{"formula": "H-terminated Si0.5Ge0.5(100)-(2×1), one H per dimer atom, with added O at 1.6 nm⁻²", "case": "recoil ejection of SiH from the surface, SiH launched outward along the surface normal with 11.69 eV, all its atoms moving at one velocity, 2 Si-Ge and 1 Si-O surface bonds, Si 1.36 Å below the highest atom, 1.22 nm² cell at 0 K, single run", "xc": "r2SCAN molecular dynamics", "SiH displacement along the outward normal at t = 73.93 fs [Å]": 3.50, "SiH displacement along the outward normal at t = 94.84 fs [Å]": 4.01}